DD-r2SCANH with spin-orbit coupling predicts that monoclinic TiRb<sub>2</sub>O<sub>3</sub> (space group C2/m) has a calculated band gap of 7.2 eV.

hybrid DFT (HSE06) gives rhombohedral IrSr<sub>3</sub>O<sub>6</sub> (space group R-3) a calculated band gap of 2.2 eV.